[r²SCAN] HfRhPt₆ [P4/mmm, no. 123]: CIELAB lightness L* = 83, CIELAB a* = -3, b* value = 0.00, metric chroma C*ab = 3
[r²SCAN] CsPtUO6 [Imma]: width of the energy range where the principal components of Re ε differ in sign = 0.20 eV, average interband dielectric loss factor ε″ over the 800–2500 nm band = 2.1